Calculations on a neutral Sb vacancy (site 2 of 2) in GeSb2Se4 in R3m (28-atom cell, from the pure elements) with PBE+D2 (remark: doubtful: it includes the strain energy of another functional's geometry) yield a ΔE_f of 1.1 eV.

With PBE+D3(BJ), we obtain for neutral Va_Mo in Mo1 S1 Se3 Ta1 in P3m1 (24-atom supercell, elemental reference states) a ΔE_f of 5.7 eV.